DFT results

Crystal	Space group	Functional	Result
Y8RhAg2	C2/m	r²SCAN	plasma frequency 1.82 eV; rms Fermi velocity 2.25 ×10⁵ m/s; resistivity times mean free path 35.5 ×10⁻¹⁶ Ω m²; lowest plasma frequency 1.64 eV; highest plasma frequency 1.96 eV; resistivity times mean free path along best axis 31.9 ×10⁻¹⁶ Ω m²
AsLa5Ni2	I4/mcm, No. 140	r²SCAN	plasma frequency 2.26 eV; rms Fermi velocity 2.24 ×10⁵ m/s; resistivity times mean free path 24.2 ×10⁻¹⁶ Ω m²; lowest plasma frequency 1.66 eV; highest plasma frequency 2.51 eV; resistivity times mean free path along best axis 20.6 ×10⁻¹⁶ Ω m²
IrPt2Rh3	P4/mmm, No. 123	r²SCAN	plasma frequency 6.70 eV; rms Fermi velocity 4.66 ×10⁵ m/s; resistivity times mean free path 5.56 ×10⁻¹⁶ Ω m²; lowest plasma frequency 4.89 eV; highest plasma frequency 7.44 eV; resistivity times mean free path along best axis 4.45 ×10⁻¹⁶ Ω m²
Mg14ScY	P4/mmm, No. 123	r²SCAN	plasma frequency 4.49 eV; rms Fermi velocity 5.89 ×10⁵ m/s; resistivity times mean free path 16.1 ×10⁻¹⁶ Ω m²; lowest plasma frequency 3.93 eV; highest plasma frequency 4.75 eV; resistivity times mean free path along best axis 15.0 ×10⁻¹⁶ Ω m²
Nb2Fe6B	I4/mmm	r²SCAN	plasma frequency 2.33 eV; rms Fermi velocity 1.82 ×10⁵ m/s; resistivity times mean free path 18.1 ×10⁻¹⁶ Ω m²; lowest plasma frequency 2.31 eV; highest plasma frequency 2.35 eV; resistivity times mean free path along best axis 17.5 ×10⁻¹⁶ Ω m²
GaIn5Mg	P4/mmm, No. 123	r²SCAN	plasma frequency 7.80 eV; rms Fermi velocity 11.5 ×10⁵ m/s; resistivity times mean free path 9.85 ×10⁻¹⁶ Ω m²; lowest plasma frequency 7.65 eV; highest plasma frequency 8.10 eV; resistivity times mean free path along best axis 9.21 ×10⁻¹⁶ Ω m²
CaCdSn	P-62m, No. 189	r²SCAN	plasma frequency 1.29 eV; rms Fermi velocity 3.72 ×10⁵ m/s; resistivity times mean free path 125 ×10⁻¹⁶ Ω m²; lowest plasma frequency 1.23 eV; highest plasma frequency 1.32 eV; resistivity times mean free path along best axis 113 ×10⁻¹⁶ Ω m²
AsInTe2Y4	P2/m, No. 10	r2SCAN+rVV10	plasma frequency 2.33 eV; rms Fermi velocity 4.87 ×10⁵ m/s; resistivity times mean free path 46.4 ×10⁻¹⁶ Ω m²; lowest plasma frequency 2.14 eV; highest plasma frequency 2.53 eV; resistivity times mean free path along best axis 42.5 ×10⁻¹⁶ Ω m²
AgCu2Zr2	P4/mbm, No. 127	r²SCAN	plasma frequency 3.29 eV; rms Fermi velocity 2.77 ×10⁵ m/s; resistivity times mean free path 13.2 ×10⁻¹⁶ Ω m²; lowest plasma frequency 2.75 eV; highest plasma frequency 4.15 eV; resistivity times mean free path along best axis 8.45 ×10⁻¹⁶ Ω m²
MgPd5Si	P4/mmm, No. 123	r²SCAN	plasma frequency 5.26 eV; rms Fermi velocity 7.37 ×10⁵ m/s; resistivity times mean free path 13.8 ×10⁻¹⁶ Ω m²; lowest plasma frequency 4.88 eV; highest plasma frequency 5.94 eV; resistivity times mean free path along best axis 10.6 ×10⁻¹⁶ Ω m²
Ti2Zr	Cmcm, No. 63	r²SCAN	plasma frequency 3.42 eV; rms Fermi velocity 2.72 ×10⁵ m/s; resistivity times mean free path 13.6 ×10⁻¹⁶ Ω m²; lowest plasma frequency 2.33 eV; highest plasma frequency 4.01 eV; resistivity times mean free path along best axis 10.6 ×10⁻¹⁶ Ω m²
Ga3Ge4La2Pd	P-4m2, No. 115	r²SCAN	plasma frequency 4.76 eV; rms Fermi velocity 8.05 ×10⁵ m/s; resistivity times mean free path 19.8 ×10⁻¹⁶ Ω m²; lowest plasma frequency 1.72 eV; highest plasma frequency 5.70 eV; resistivity times mean free path along best axis 14.3 ×10⁻¹⁶ Ω m²
AuPt2Y2	P4/mbm, No. 127	r²SCAN	plasma frequency 4.09 eV; rms Fermi velocity 4.88 ×10⁵ m/s; resistivity times mean free path 16.3 ×10⁻¹⁶ Ω m²; lowest plasma frequency 4.02 eV; highest plasma frequency 4.22 eV; resistivity times mean free path along best axis 14.6 ×10⁻¹⁶ Ω m²
AuScSi	P2_1/m, No. 11	r²SCAN	plasma frequency 1.25 eV; rms Fermi velocity 2.71 ×10⁵ m/s; resistivity times mean free path 90.9 ×10⁻¹⁶ Ω m²; lowest plasma frequency 1.03 eV; highest plasma frequency 1.37 eV; resistivity times mean free path along best axis 78.9 ×10⁻¹⁶ Ω m²
Cu2Ga8Ni	C2/m, No. 12	r²SCAN	plasma frequency 7.10 eV; rms Fermi velocity 9.28 ×10⁵ m/s; resistivity times mean free path 9.72 ×10⁻¹⁶ Ω m²; lowest plasma frequency 6.24 eV; highest plasma frequency 7.81 eV; resistivity times mean free path along best axis 7.98 ×10⁻¹⁶ Ω m²
Ba2Sr3Ga4	P21/c	r²SCAN	plasma frequency 1.45 eV; rms Fermi velocity 2.21 ×10⁵ m/s; resistivity times mean free path 54.7 ×10⁻¹⁶ Ω m²; lowest plasma frequency 0.99 eV; highest plasma frequency 1.79 eV; resistivity times mean free path along best axis 34.3 ×10⁻¹⁶ Ω m²
CaIrLaPd	F-43m, No. 216	r²SCAN	plasma frequency 2.04 eV; rms Fermi velocity 4.08 ×10⁵ m/s; resistivity times mean free path 51.4 ×10⁻¹⁶ Ω m²
AgLa2Pt3Sn4	P-4m2, No. 115	r²SCAN	plasma frequency 4.65 eV; rms Fermi velocity 6.84 ×10⁵ m/s; resistivity times mean free path 15.8 ×10⁻¹⁶ Ω m²; lowest plasma frequency 3.91 eV; highest plasma frequency 4.98 eV; resistivity times mean free path along best axis 13.9 ×10⁻¹⁶ Ω m²
Cr3Ni12V	P4/mmm, No. 123	r²SCAN	plasma frequency 2.99 eV; rms Fermi velocity 2.13 ×10⁵ m/s; resistivity times mean free path 14.4 ×10⁻¹⁶ Ω m²; lowest plasma frequency 2.55 eV; highest plasma frequency 3.19 eV; resistivity times mean free path along best axis 12.7 ×10⁻¹⁶ Ω m²
Ca3Ni2	Cmmm, No. 65	r²SCAN	plasma frequency 2.67 eV; rms Fermi velocity 3.45 ×10⁵ m/s; resistivity times mean free path 26.4 ×10⁻¹⁶ Ω m²; lowest plasma frequency 2.15 eV; highest plasma frequency 3.17 eV; resistivity times mean free path along best axis 21.8 ×10⁻¹⁶ Ω m²
La2SSb	R-3m, No. 166	r2SCAN+rVV10	plasma frequency 3.51 eV; rms Fermi velocity 5.53 ×10⁵ m/s; resistivity times mean free path 22.7 ×10⁻¹⁶ Ω m²; lowest plasma frequency 3.38 eV; highest plasma frequency 3.76 eV; resistivity times mean free path along best axis 19.6 ×10⁻¹⁶ Ω m²
Ir6Ga5Al	Immm	r²SCAN	plasma frequency 4.61 eV; rms Fermi velocity 6.77 ×10⁵ m/s; resistivity times mean free path 19.1 ×10⁻¹⁶ Ω m²; lowest plasma frequency 4.50 eV; highest plasma frequency 4.80 eV; resistivity times mean free path along best axis 18.5 ×10⁻¹⁶ Ω m²
Se2Y3	P-3m1, No. 164	r2SCAN+rVV10	plasma frequency 2.78 eV; rms Fermi velocity 3.51 ×10⁵ m/s; resistivity times mean free path 24.8 ×10⁻¹⁶ Ω m²; lowest plasma frequency 2.43 eV; highest plasma frequency 2.93 eV; resistivity times mean free path along best axis 22.8 ×10⁻¹⁶ Ω m²
BaNi3Si2	P6_3/mmc, No. 194	r²SCAN	plasma frequency 4.75 eV; rms Fermi velocity 4.93 ×10⁵ m/s; resistivity times mean free path 12.4 ×10⁻¹⁶ Ω m²; lowest plasma frequency 1.40 eV; highest plasma frequency 5.74 eV; resistivity times mean free path along best axis 8.76 ×10⁻¹⁶ Ω m²
NO2Ti6	Pnnm, No. 58	r²SCAN	plasma frequency 2.30 eV; rms Fermi velocity 2.34 ×10⁵ m/s; resistivity times mean free path 22.7 ×10⁻¹⁶ Ω m²; lowest plasma frequency 1.82 eV; highest plasma frequency 2.52 eV; resistivity times mean free path along best axis 17.8 ×10⁻¹⁶ Ω m²
Ir3Sc2Zr2	R-3m, No. 166	r²SCAN	plasma frequency 4.13 eV; rms Fermi velocity 5.91 ×10⁵ m/s; resistivity times mean free path 17.7 ×10⁻¹⁶ Ω m²; lowest plasma frequency 3.15 eV; highest plasma frequency 4.55 eV; resistivity times mean free path along best axis 14.7 ×10⁻¹⁶ Ω m²
Cr2Ir5Rh	Amm2, No. 38	r²SCAN	plasma frequency 6.00 eV; rms Fermi velocity 5.09 ×10⁵ m/s; resistivity times mean free path 7.53 ×10⁻¹⁶ Ω m²; lowest plasma frequency 5.80 eV; highest plasma frequency 6.30 eV; resistivity times mean free path along best axis 6.64 ×10⁻¹⁶ Ω m²
LaPd5Si2	Immm, No. 71	r²SCAN	plasma frequency 3.60 eV; rms Fermi velocity 4.78 ×10⁵ m/s; resistivity times mean free path 18.9 ×10⁻¹⁶ Ω m²; lowest plasma frequency 3.00 eV; highest plasma frequency 3.96 eV; resistivity times mean free path along best axis 15.9 ×10⁻¹⁶ Ω m²
AuBaGaIn2	I4mm, No. 107	r²SCAN	plasma frequency 5.32 eV; rms Fermi velocity 8.71 ×10⁵ m/s; resistivity times mean free path 15.5 ×10⁻¹⁶ Ω m²; lowest plasma frequency 4.88 eV; highest plasma frequency 5.52 eV; resistivity times mean free path along best axis 13.9 ×10⁻¹⁶ Ω m²
Se8SiTa4	F-43m, No. 216	r²SCAN	plasma frequency 1.47 eV; rms Fermi velocity 1.77 ×10⁵ m/s; resistivity times mean free path 43.4 ×10⁻¹⁶ Ω m²
As2La4PS	P2/m, No. 10	r2SCAN+rVV10	plasma frequency 3.35 eV; rms Fermi velocity 6.83 ×10⁵ m/s; resistivity times mean free path 30.0 ×10⁻¹⁶ Ω m²; lowest plasma frequency 3.33 eV; highest plasma frequency 3.36 eV; resistivity times mean free path along best axis 29.5 ×10⁻¹⁶ Ω m²
Cu6InO8	Fm-3m, No. 225	r²SCAN	plasma frequency 1.08 eV; rms Fermi velocity 1.96 ×10⁵ m/s; resistivity times mean free path 99.1 ×10⁻¹⁶ Ω m²; spin polarisation of current -64 %